Calculated properties

(2×2)-O_fcc/Ir(111) at θ_O = 0.25, C atom (bonded to 3 C and Ru; one of 2 alike) of intact adsorbed Ru(EtCp)2, adsorbed at a surface density of 0.98 × 10¹⁴ per cm²; r2SCAN ΔSCF on r2SCAN+rVV10 geometries (remark: not checked against measurements; partly dissociated, with a bond stretched by over 18%); initial-state part of the C 1s shift (relative to C bonded to 3 C and Ru in gaseous Ru(EtCp)2, after adding the adsorbate-free surface's work function): 2.13 eV
O-precovered Ru(0001) (0.25 ML, hcp sites, 2×2), C atom (bonded to 3 H and C; one of 4 alike) of intact adsorbed SiH3(NiPr2), adsorbed at a surface density of 0.99 × 10¹⁴ per cm²; r2SCAN ΔSCF on r2SCAN+rVV10 geometries (remark: not checked against measurements; at best metastable, as a reacted form is lower); C 1s core-level shift in the initial-state approximation (referenced to C bonded to 3 H and C in gas-phase SiH₃(NiPr₂), with the pre-adsorption work function added): 0.81 eV
TiN(111), with a full layer of O in the places of the next N, and H on one O in three, C atom (bonded to 3 H and In; one of 3 alike) of intact adsorbed InMe3, coverage 1.08 per nm²; r2SCAN ΔSCF on r2SCAN+rVV10 geometries (remark: not checked against measurements; an idealized termination); initial-state part of the C 1s shift (relative to C bonded to 3 H and In in gaseous InMe3, after adding the adsorbate-free surface's work function): -0.51 eV
dehydrated a-SiO₂ (strained, exposed Si sites, 1.4 free OH nm⁻²), C atom (bonded to 3 H and C) of intact adsorbed MeCHO, adsorbed at a surface density of 0.69 × 10¹⁴ per cm²; r2SCAN ΔSCF on r2SCAN+rVV10 geometries (remark: not checked against measurements; one small patch, and a learned potential made the glass; the surface is metastable, as it has a lower form; at best metastable, as a reacted form is lower); initial-state part of the C 1s shift (relative to C bonded to 3 H and C in gaseous MeCHO): 1.48 eV
hydroxylated monoclinic HfO2(-111), with 2.3 terminal OH and 2.3 bridging OH per nm², C atom (bonded to 2 O and C) of intact adsorbed EtCOOH, coverage 0.76 per nm²; r2SCAN ΔSCF on r2SCAN+rVV10 geometries (remark: not checked against measurements; at best metastable, as a reacted form is lower); initial-state part of the C 1s shift (relative to C bonded to 2 O and C in gaseous EtCOOH): 0.89 eV
hydroxyl-terminated wurtzite ZnO(0001) with bridging OH at a surface density of 5.6 nm⁻², C atom (in C5H7O2; bonded to O and 2 C; one of 2 alike) of reacted acetylacetone (enol) (split into C5H7O2 (on Zn) and H (on O)), adsorbed at a surface density of 0.92 × 10¹⁴ per cm²; r2SCAN ΔSCF on r2SCAN+rVV10 geometries (remark: not checked against measurements; the slab has an unscreened polarization field; other products may be lower); initial-state part of the C 1s shift (relative to C bonded to O and 2 C in gaseous Hacac, 1.25, 1.43 and 1.50 Å from its heavy neighbours): -0.75 eV